{"formula": "TiSi", "sg": "Pnma", "case": "S migration by the interstitial mechanism, at the highest saddle for diffusion along [010], S next to 2 Si and 3 Ti", "xc": "r2SCAN meta-GGA", "nearest S–Si separation [Å]": 2.08, "nearest S–Ti separation [Å]": 2.13, "distance between the S atom and the closest Ti site of the perfect lattice [Å]": 1.49, "site-to-site distance d for the S jump [Å]": 2.54}